1. a regular Si-O bond near the interface of SiO2 on the polar faces of 4H-SiC, 0.1 Å into the amorphous SiO2 from interface 1, the Si face, (0001), of 4H-SiC against SiO2, total charge 0, reaction: Si-O + H2 → Si-H + H-O: r2SCAN + harmonic transition-state theory (remark: one path at one site in one model; only H's modes are counted; no tunnelling; not checked against measurements) kinetic isotope effect on the reverse rate, hydrogen over deuterium (at 125 °C) 4.0, kinetic isotope effect on the reverse rate, hydrogen over deuterium (at 400 °C) 2.5